- TiGaN2 (P4/mmm): LDA cell volume per atom 9.4 A^3/atom